First-principles data

HSE gives BiCa2OSbSr2 (I4mm) (-1% [001] uniaxial strain) a calculated energy band gap of 1.4 eV.
MACE-MPA-0 (machine-learned potential) gives Ba2O6ScTa (C2/m) an atomic volume of 14 Å3/atom.
HSE predicts that CsGeTlCl6 (P312) has a calculated energy band gap of 2.5 eV.
SCAN+rVV10 predicts that TaZn4Zr (F-43m) has an average DOS within approximately ±0.2 eV of the Fermi level of 0.932 states/eV per atom.
LDA gives BaCaMg (Imma) an average DOS within approximately ±0.2 eV of the Fermi level of 1.261 states/eV per atom.
r²SCAN predicts that Mg6NbV2Pb3 (C2/m) (on the lattice of Mg6Ti2NbPb3) has an average DOS within approximately ±0.4 eV of the Fermi level of 0.399 states/eV per atom, a spin polarisation of the electronic states near the Fermi level of 5.69 % and a maximum local spin moment of 2.747 μ_B.
PET-OMat-S (machine-learned potential) predicts that GePbSn (P3m1) (remark: without LO-TO splitting) has a maximum zone-center phonon frequency (no LO-TO splitting) of 202 cm-1.
HSE predicts that tetragonal silver indium sulfide has a calculated energy band gap of 1.5 eV. In the lab, AgInS2 (I-42d) shows a band gap of 1.9 eV (chalcopyrite, 298 K, low-temperature form).
HSE gives C49 hafnium disilicide (at a pressure of 16 GPa) (remark: without LO-TO splitting) a maximum zone-center phonon frequency (no LO-TO splitting) of 501 cm-1.
r²SCAN gives Sr4Ir4CdInSi2 (I4mm) an average DOS within approximately ±0.4 eV of the Fermi level of 0.375 states/eV per atom.
PET-OMAD-S+D3(BJ) (machine-learned potential) predicts that 2H-tungsten diselenide (+3% [11-20] uniaxial strain) has a strain energy of 9.783 meV atom⁻¹ and an applied uniaxial stress (σ > 0 for tension) of 5.496 GPa.
GGA-PBEsol predicts that InNSn2 (R-3m) has a calculated energy band gap of 0.0 eV.